Simulation summary

When gaseous Pt(CO)2(SMe2) (name: dicarbonyl(dimethyl sulfide)platinum) is calculated with ωB97M-V//ωB97X-D3(BJ) (remark: not checked against measurements), the ionization energy without geometry relaxation is 8.10 eV, the adiabatic ionisation energy is 7.29 eV, the vertical first electron affinity is 0.17 eV, the adiabatic electron affinity EA_ad is 0.32 eV and the vertical detachment energy of the anion is 0.55 eV.
We ran ωB97M-V//ωB97X-D3(BJ) on gaseous CoH2Cl (name: chlorodihydridocobalt) (remark: not checked against measurements; the double hybrid and the other functionals disagree; a ground state's spin is unsure; a species has a lower, rearranged form; spin-contaminated) and found that its ionization energy without geometry relaxation is 9.60 eV.
When gaseous PdCp(allyl) (name: (allyl)(cyclopentadienyl)palladium) is calculated with r2SCAN-D4//ωB97X-D3(BJ) (remark: not checked against measurements), the ionization energy without geometry relaxation is 6.97 eV, the adiabatic ionisation energy is 6.75 eV, the adiabatic electron affinity (rearranged anion) is 0.50 eV and the anion VDE (rearranged anion structure) is 1.19 eV.
We ran ωB97M-V//ωB97X-D3(BJ) on gaseous SiCl(OMe) (name: chloro(methoxo)silicon) (remark: not checked against measurements) and found that its ionization energy without geometry relaxation is 9.79 eV, its adiabatic ionisation energy is 9.16 eV, its adiabatic electron affinity EA_ad is 0.32 eV and its vertical detachment energy of the anion is 0.76 eV.
We ran CCSD(T)//ωB97X-D3(BJ) on gaseous C6H5Br (name: bromobenzene) and found that its ionization energy without geometry relaxation is 9.14 eV and its adiabatic ionisation energy is 8.97 eV.
When gaseous WMe3 (name: trimethyltungsten) is calculated with CCSD(T)//ωB97X-D3(BJ) (remark: not checked against measurements), the ionization energy without geometry relaxation is 7.22 eV, the vertical first electron affinity is 0.36 eV, the adiabatic electron affinity EA_ad is 0.43 eV and the vertical detachment energy of the anion is 0.40 eV.
We ran PBE0-D3(BJ)//ωB97X-D3(BJ) on gaseous OsO2F2 (name: difluorodioxoosmium) (remark: not checked against measurements) and found that its ionization energy without geometry relaxation is 10.82 eV, its adiabatic ionisation energy is 10.38 eV, its vertical first electron affinity is 2.21 eV, its adiabatic electron affinity EA_ad is 2.95 eV and its vertical detachment energy of the anion is 3.99 eV.
When gaseous HfCl2(NEt2) (name: dichloro(diethylamido)hafnium) is calculated with r2SCAN-D4//ωB97X-D3(BJ) (remark: not checked against measurements), the ionization energy without geometry relaxation is 6.95 eV, the ionization energy (adiabatic, cation rearranged) is 6.31 eV, the vertical first electron affinity is 0.59 eV, the adiabatic electron affinity EA_ad is 0.62 eV and the vertical detachment energy of the anion is 0.83 eV.
When gaseous B(NMe3) (name: (trimethylamine)boron) is calculated with CCSD(T)//ωB97X-D3(BJ) (remark: not checked against measurements), the ionization energy without geometry relaxation is 5.29 eV and the adiabatic ionisation energy is 5.12 eV.
We ran B2GP-PLYP-D3(BJ)//ωB97X-D3(BJ) on gaseous AlH(AsH3) (name: (arsine)hydridoaluminium) (remark: not checked against measurements; the neutral has a lower form) and found that its ionization energy without geometry relaxation is 7.34 eV, its adiabatic ionisation energy is 6.90 eV, its vertical first electron affinity is 0.16 eV and its adiabatic electron affinity (rearranged anion) is 2.14 eV.
When gaseous HfO (name: hafnium monoxide) is calculated with ωB97M-V//ωB97X-D3(BJ) (remark: not checked against measurements), the ionization energy without geometry relaxation is 8.03 eV.
We ran B2GP-PLYP-D3(BJ)//ωB97X-D3(BJ) on gaseous Se(SiH3)2 (name: bis(silyl)selenium) (remark: not checked against measurements) and found that its ionization energy without geometry relaxation is 9.13 eV and its adiabatic ionisation energy is 8.75 eV.